Simulation summary

gas-phase reaction InH2(OiPr) → InH2(OH) + propene by r2SCAN-D4//PBE0-D3(BJ) (remark: not checked against measurements) => ΔrH(298 K) 61.6 kJ mol⁻¹
gas-phase reaction Al(iPr-amd)I2 → Al(CH3CH(CH3)NC(CH3)NCHCH3)I2 + CH3, iPr-amd: N,N'-diisopropylacetamidinate by optB88-vdW//PBE0-D3(BJ) (remark: not checked against measurements) => heat of reaction, ΔH, at 298 K 300.7 kJ mol⁻¹
gas-phase reaction SnH3Et → SnH2 + C2H6 by r2SCAN-D4//PBE0-D3(BJ) (remark: not checked against measurements) => ΔrH(298 K) 57.8 kJ mol⁻¹
gas-phase silylation Pt(CH3)2(cod) + Si2H6 → Pt(SiH3)(CH3)(cod) + SiH3CH3, cod: 1,5-cyclooctadiene by PW6B95-D3(BJ)//ωB97X-D3(BJ) (remark: not checked against measurements) => reaction enthalpy ΔH_r (298 K) -92.2 kJ mol⁻¹
gas-phase reaction IrF5 + H2 → IrHF4 + HF by ωB97M(2)//PBE0-D3(BJ) (remark: not checked against measurements; spin-orbit coupling is treated only roughly; a ground state's spin is unsure) => ΔrH(298 K) -163.0 kJ mol⁻¹
the gas-phase reaction PtMe2(cod) + H2O → PtMe(OH)(cod) + CH4, cod: 1,5-cyclooctadiene by ωB97M-V//PBE0-D3(BJ) (remark: not checked against measurements) => ΔrH(298 K) -24.5 kJ mol⁻¹, reaction free energy at 298 K and 1 bar -22 kJ mol⁻¹, reaction free energy at 500 K and 1 bar -19 kJ mol⁻¹, reaction free energy at 700 K and 1 bar -17 kJ mol⁻¹
gas-phase reaction BCl2(NiPr2) → BCl2(NHiPr) + propene by ωB97M-V//PBE0-D3(BJ) (remark: not checked against measurements) => ΔrH(298 K) 56.3 kJ mol⁻¹, reaction free energy at 298 K and 1 bar -3 kJ mol⁻¹, reaction free energy at 500 K and 1 bar -43 kJ mol⁻¹, reaction free energy at 700 K and 1 bar -83 kJ mol⁻¹
the gas-phase addition RuO4 + H2 → RuH(O)3(OH) by CCSD(T)//ωB97X-D3(BJ) (remark: not checked against measurements; a species has a lower, rearranged form) => reaction enthalpy ΔH_r (298 K) 48.6 kJ mol⁻¹
gas-phase reaction Al(C2H5)2(CH3O) → Al(C2H5)(CH3O)(CH2) + CH3 by RPBE//PBE0-D3(BJ) (remark: not checked against measurements) => heat of reaction, ΔH, at 298 K 310.1 kJ mol⁻¹
the gas-phase reaction MoO2Br2 + NH3 → MoO2Br(NH2) + HBr by ωB97M(2)//PBE0-D3(BJ) (remark: not checked against measurements) => ΔrH(298 K) 56.9 kJ mol⁻¹
gas-phase oxygen transfer MoO2(acac)2 + CO → MoO(acac)2 + CO2, acac: acetylacetonate by r2SCAN-D4//ωB97X-D3(BJ) (remark: the same calculation in ωB97M-V missed its lab check on transition metals' reaction enthalpies) => reaction enthalpy ΔH_r (298 K) 20.8 kJ mol⁻¹
gas-phase reaction CH3CH2OH + cyclo[OSiH2OSiH2OSiH2] → CH3CH2OSiH2OSiH2OSiH2OH, second reactant: a molecular model of a siloxane ring of three Si; surface modeled: silica by ωB97M-V//ωB97X-D3(BJ) (remark: not checked against measurements) => reaction enthalpy ΔH_r (298 K) -31.9 kJ mol⁻¹, reaction Gibbs free energy (T = 100 °C, p = 1 bar) 22.1 kJ mol⁻¹, reaction Gibbs free energy (T = 200 °C, p = 1 bar) 37.5 kJ mol⁻¹, reaction Gibbs free energy (T = 300 °C, p = 1 bar) 52.7 kJ mol⁻¹, reaction Gibbs free energy (T = 400 °C, p = 1 bar) 67.9 kJ mol⁻¹
TaF5 + AlCl3 → TaClF4 + AlCl2F (gas-phase ligand exchange) by CCSD(T)//ωB97X-D3(BJ) (remark: not checked against measurements) => reaction enthalpy ΔH_r (298 K) 4.8 kJ mol⁻¹
gas-phase reaction HCHO → CO + H2 by r2SCAN-D4//PBE0-D3(BJ) (remark: not checked against measurements) => heat of reaction, ΔH, at 298 K 21.4 kJ mol⁻¹
reaction of Ir(CH2CHCH2)(CO)3 with SiH4 to form Ir(SiH3)(CO)3 and CH3CHCH2 in the gas phase by PBE0-D3(BJ)//ωB97X-D3(BJ) (remark: not checked against measurements) => reaction enthalpy ΔH_r (298 K) -26.3 kJ mol⁻¹
reaction of ScCl3 with SiHCl3 to form Sc(SiCl3)Cl2 and HCl in the gas phase by CCSD(T)//ωB97X-D3(BJ) (remark: not checked against measurements) => reaction enthalpy ΔH_r (298 K) 147.1 kJ mol⁻¹